{"compound": "pristine Ru(0001)", "system": "MoCl5 adsorbed on a full inhibitor layer of (dimethylamino)trimethylsilane (bound by SiMe3(NMe2) → SiC5H14N* + ½ H2; 1.9 per nm²), less one molecule per cell,, 1.57 nm² surface unit cell", "method": "optB88-vdW//r²SCAN+rVV10", "remark": "not checked against measurements", "adsorption energy of the intact molecule, negative when bound [eV]": -5.37}
{"compound": "amorphous SiO₂ surface bearing 4.1 OH groups per nm²", "system": "reaction O-H* + SiH3Me → O-SiH2Me* + H2 (SiH3Me = methylsilane), 1.45 nm² supercell, gas pressure 10 Pa", "method": "transition-state theory on r²SCAN+rVV10", "remark": "this method missed its lab check on sticking probabilities; one patch of a glass that a learned potential made; the slab has a lower form", "Arrhenius activation energy for reaction from the adsorbed state (250 °C) [eV]": 1.33, "log10(A / s⁻¹) for the reaction from the adsorbed state at 250 °C": 10.8, "log10 of the surface reaction rate constant relative to the adsorbed state, k in s⁻¹, T = 250 °C": -2.0, "log10(k_rev/s⁻¹) at 250 °C": -11.5, "log10 of the reactive sticking coefficient at 250 °C": -13.4}